Calculated properties

Sc2AuZn (P4/mmm)
functional: DFT-PBEsol
cell volume per atom: 18 Å³ per atom